DFT results

tetragonal Zr2SnTiO8 in I-42m by DFT (PBE) (remark: without LO-TO splitting) → top zone-centre optical mode 697 1/cm
rhombohedral MgGeN2 in R3m by MACE-MPA-0 (machine-learned potential) (remark: without LO-TO splitting) → top zone-centre optical mode 783 1/cm
rhombohedral InGaSeTe in R3m, +1.5% biaxial strain parallel to (0001) by PET-OMAD-S+D3(BJ) (machine-learned potential) (remark: without LO-TO splitting) → top zone-centre optical mode 244 1/cm
trigonal Cd2PCl in P3m1, lattice parameters set to Cd2AsCl values by DFT (PBE) (remark: without LO-TO splitting) → top zone-centre optical mode 289 1/cm
rutile SnO2, +1.6% biaxial strain parallel to (001) by DFT-LDA (remark: without LO-TO splitting) → top zone-centre optical mode 721 1/cm [measured: unstrained SnO2 (rutile, P42/mnm): highest zone-centre phonon 782 cm⁻¹ (single crystal, B2g)]
tetragonal Ca3Hg2 in P4/mbm by AM05 (remark: without LO-TO splitting) → top zone-centre optical mode 191 1/cm
Cu3Au-type Pt3In by DFT-LDA (remark: without LO-TO splitting) → top zone-centre optical mode 191 1/cm
rhombohedral RhCo3Si4 in R3 by MACE-MPA-0 (machine-learned potential) (remark: without LO-TO splitting) → top zone-centre optical mode 419 1/cm
rhombohedral CoAgSi2As2 in R3m by MACE-MPA-0 (machine-learned potential) (remark: without LO-TO splitting) → top zone-centre optical mode 277 1/cm
cubic Rb2PtI6 in Fm-3m, -3% biaxial strain parallel to (001) by DFT (PBEsol) (remark: doubtful: the smearing may have much effect on the result; without LO-TO splitting) → top zone-centre optical mode 185 1/cm
Ta2ZnPb in Pmmm by PET-OMat-S (machine-learned potential) (remark: without LO-TO splitting) → top zone-centre optical mode 177 1/cm
tetragonal MoCuCo2 in P4/mmm by DFT (PBE) (remark: without LO-TO splitting) → top zone-centre optical mode 263 1/cm